{"compound": "tantalum molybdenum boride (TaMoB2)", "space_group": "P21/m, No. 11", "system": "(210) surface plane", "method": "DFT-r2SCAN", "remark": "on (210), next to B, Mo and Ta", "N2 dissociation barrier relative to the adsorbed molecule at the r2SCAN level [eV]": 0.58, "r²SCAN co-adsorption energy of adjacent N2 fragments [eV]": -2.18}
{"compound": "Sr-In compound Sr5In", "space_group": "Pnma, No. 62", "system": "(010) surface plane", "method": "DFT-r2SCAN", "remark": "on (010), next to Sr", "N2 dissociation barrier relative to the adsorbed molecule at the r2SCAN level [eV]": 1.73, "r2SCAN TS energy for N2 dissociation relative to the gas-phase molecule and clean surface [eV]": -0.78}
{"compound": "La4Bi3Te", "space_group": "Cmmm", "system": "(010) surface", "method": "DFT-r2SCAN", "remark": "on the La2BiTe side of (010), next to Bi and La", "N2 dissociation barrier relative to the adsorbed molecule at the r2SCAN level [eV]": 0.56, "r²SCAN co-adsorption energy of adjacent N2 fragments [eV]": -1.55}